DFT results

r²SCAN ΔSCF on r²SCAN+rVV10 geometries run on bare amorphous InGaZnO4, F atom (bonded to B; one of 2 alike) of intact adsorbed BF3, coverage 0.86 per nm² (remark: not checked against measurements; one small patch, and a learned potential made the glass) finished: core-level F 1s binding-energy shift (relative to F bonded to B in gaseous BF3) = -3.08 eV, initial-state part of the F 1s shift (relative to F bonded to B in gaseous BF3) = -1.62 eV, final-state (screening) part of the F 1s shift (relative to F bonded to B in gaseous BF3) = -1.46 eV
rev-vdW-DF2//r²SCAN+rVV10 run on CF on α-cristobalite SiO2(101) with 4.9 single silanols per nm², coverage 0.61 per nm², intact (remark: the same calculation in r2SCAN+rVV10 missed its lab check; at best metastable, as a reacted form is lower in r2SCAN+rVV10) finished: adsorption energy (negative if bound) = -0.40 eV
ωB97M(2)//PBE0-D3(BJ) run on gas-phase reaction Ga(iPr)Cl2 → GaCl2 + iPr (remark: not checked against measurements) finished: bond dissociation enthalpy at 298 K = 289.3 kJ/mol
B2GP-PLYP-D3(BJ)//ωB97X-D3(BJ) run on gaseous NO, name: nitric oxide finished: adiabatic electron affinity = 0.06 eV
HISS run on interstitial H near the interface of pseudomorphic Si on Si0.75Ge0.25(001), 8.2 Å into the Si0.75Ge0.25 from interface 1, bonded to 2 Si at charge +1, bonded to 1 Si at charge -1 (remark: one site in one model; a metastable level in HSE06; the same calculation in HSE06 missed its lab check) finished: transition level above valence band of Si0.75Ge0.25 (+1/0) = 0.99 eV, transition level above valence band of Si0.75Ge0.25 (0/-1) = 0.55 eV
RPBE//r²SCAN+rVV10 run on bare bixbyite-type In2O3(111), reaction In* + CH3SH(g) → In(SCH3)* + H* (on O) at a top In atom (originally bonded to 5 O), 1.78 nm² cell (remark: not checked against measurements; a state may be metastable) finished: reaction energy of the ligand's uptake = -0.20 eV
r²SCAN+rVV10 run on clean Si-terminated Ge(001)-(2×1), reaction BH3(g) → BH2* + H* (dissociative adsorption) at the two atoms of one dimer (bare Si and bare Si), 2.56 nm² cell (remark: the saddle covers only a later part of the step) finished: B-Si distance at the transition state (a bond that the reaction forms) = 1.97 Å, H-Si distance at the transition state (a bond that the reaction forms) = 1.52 Å, B-H distance at the transition state (a bond that the reaction breaks) = 1.94 Å, lower bound on the transition state's imaginary frequency = 262 cm-1
detailed balance with unit sticking on rev-vdW-DF2 run on cyclic CH2CH2CH2CH2CH2CH2 adsorbed on the Rh(211) surface (remark: this method missed its lab check on binding energies) finished: log10 of the desorption rate constant in s⁻¹ (200 °C) = 7.0, log10 of the desorption rate constant in s⁻¹ (300 °C) = 8.5, log10 of the desorption rate constant in s⁻¹ (400 °C) = 9.4
harmonic transition-state theory on RPBE//rev-vdW-DF2 run on the reaction SiFI3* → SiI3* + F* on Si-terminated IrSi(011) (axes b < a < c) (remark: the path may rise further; only an estimate, as no saddle converged; the reactant is unbound in this method, so this means little) finished: log10 of the forward rate constant in s⁻¹ (200 °C) = 8.4, log10 of the forward rate constant in s⁻¹ (300 °C) = 9.2, log10 of the forward rate constant in s⁻¹ (400 °C) = 9.8
r2SCAN run on a-InGaZnO (In:Ga:Zn = 3:1:2), O atom (bonded to 3 In and 1 Zn at 2.06 to 2.34 Å), defect-free, quenched sample 3 (remark: such values missed their lab check; a learned potential made the glass) finished: quadrupole coupling C_Q of ¹⁷O = -1.97 MHz, field-gradient asymmetry η = 0.82
r2SCAN run on CoSi2 [Fm-3m], fluorite-type structure, under a constant hydrostatic pressure of 4 GPa, in tension along [111], other stresses relaxed, stress and strain counted from the hydrostatic state (remark: the structure may change to another form before the highest stress) finished: true tensile stress (at 22.5% tensile strain) = 34.7 GPa
ωB97M-V//ωB97X-D3(BJ) run on dissociative ionization of gaseous SnH(SiH3) to SnH⁺ + SiH3 + 2e⁻ by electron impact (remark: not checked against measurements) finished: thermochemical threshold energy at 0 K = 9.46 eV
HISS + transition-state theory with r²SCAN prefactors run on oxygen vacancy in amorphous indium–gallium–zinc oxide (In:Ga:Zn atomic ratio 2:3:1), 174-atom sample no. 3 (remark: a learned potential made the glass; not checked against measurements) finished: activation energy of the defect's diffusivity (charge +2, 100 to 400 °C) = 1.53 eV, log10 of the diffusivity's Arrhenius prefactor in cm²/s (charge +2, 100 to 400 °C) = -1.7
B2GP-PLYP-D3(BJ)//ωB97X-D3(BJ) run on gas-phase ion-pair formation e⁻ + Ru(allyl)Br → Ru(allyl)⁺ + Br⁻ + e⁻ (remark: not checked against measurements) finished: thermochemical threshold energy at 0 K = 6.98 eV
ωB97M-V//PBE0-D3(BJ) run on the gas-phase reaction ZrCl3(OEt) → ZrCl3(OH) + C2H4 (remark: not checked against measurements) finished: reaction enthalpy at 298 K = 71.3 kJ/mol, Gibbs energy of reaction at 298 K and 1 bar = 25 kJ/mol, Gibbs energy of reaction at 500 K and 1 bar = -9 kJ/mol, Gibbs energy of reaction at 700 K and 1 bar = -45 kJ/mol
transition-state theory on r²SCAN+rVV10 (no better than guessing on published processes) run on bare copper(111) versus amorphous TiO2, OH coverage 4.1 nm⁻², initial uptake of methoxo(methyl)bis(methylcyclopentadienyl)hafnium with no inhibitor, precursor at 10 Pa (remark: this method missed its lab check on sticking probabilities; first steps on ideal surfaces, not a film's selectivity; one patch of a glass that a learned potential made; the limits are for a further step that takes 1 s or no time; this approach missed its lab check on selectivity; uptake on Cu(111) may be too high) finished: lower limit of log10 of the uptake rate on Cu(111) over that on TiO2 (150 °C) = -5.3, lower limit of log10 of the uptake rate on Cu(111) over that on TiO2 (250 °C) = -5.9, lower limit of log10 of the uptake rate on Cu(111) over that on TiO2 (350 °C) = -6.1, upper limit of log10 of the uptake rate on Cu(111) over that on TiO2 (150 °C) = -0.1, upper limit of log10 of the uptake rate on Cu(111) over that on TiO2 (250 °C) = -0.9, upper limit of log10 of the uptake rate on Cu(111) over that on TiO2 (350 °C) = -1.8